According to DFT (PBEsol), tetragonal K₃RbLi₄Te₄ (I4mm, no. 107) has a mean clamped-ion dielectric constant of 4.590, a n_avg (long-wavelength limit, mean over directions) of 2.142 and a birefringence (ne − no) of -0.082.

According to mBEEF, Ag at the In position (site 1 of 2) in tetragonal PtPd₁₂In₃ (P4/mmm, no. 123) (1/6 substitution) has a substitution energy of 1.91 eV.

According to DFT (PBEsol), a (100) slab of tetragonal HfZrNb₂Si₂ (I4mm, no. 107) (3.8 Å slab) has an E_surf of 2.53 J/m².

According to DFT (PBEsol), the (11-20) surface of Cd3Zn2SeTe4 (R3m) (4.4 Å film) has an EA of 3.39 eV.

According to PET-OMat-S (machine-learned potential), tetragonal LaPt₃Sb (I4mm, no. 107) has a Voigt–Reuss–Hill shear modulus of 34.48 GPa, a modulus of elasticity (Hill average) of 94.51 GPa, an elastic stiffness constant C11 of 157.1 GPa, an elastic stiffness constant C12 of 93.68 GPa, an elastic stiffness constant C13 of 105.8 GPa and an elastic stiffness constant C33 of 176.5 GPa.

According to r2SCAN meta-GGA, tetragonal SnPtO₄ (I4₁md, no. 109) has a volume of 11.5 Å3/atom.

At the HSE06 hybrid DFT level, a thin (001)-oriented layer of LaIrGe₂ (approx. thickness 9 Å, Pt instead of the outermost Ir) shows a theoretical band gap of 0.00 eV.

According to r2SCAN meta-GGA, a (100) slab of monoclinic Cd₃Hg₂S₃Se₂ (C2, no. 5) (18.8 Å slab) has an EA of 5.22 eV.

According to DFT (PBEsol), monoclinic MgAl₂Te₄ (C2, no. 5) has a volume of 31.8 Å3/atom.

At the DFT (PBEsol) level, a thin (100)-oriented layer of SrMg₂Ag₄ (thickness ≈ 11 Å, indices referred to the ordered cell, Au substituted for the outermost Ag) shows a work function φ of 4.27 eV.

According to DFT (PBEsol), a (100) slab of tetragonal CeRh₂Sn₂ (P4/nmm, no. 129) (8.8 Å slab) has a mean nearest-neighbor separation of 2.686 angstrom, a film thickness t from the outermost nuclear positions of 7.521 angstrom and a minimum atomic pair distance r_min of 2.615 angstrom.

According to DFT (PBEsol), a (101̄0) slab of hexagonal Ti₆SnSb₂ (P6̄2m, no. 189) (12.4 Å slab) has an E_surf of 1.73 J/m².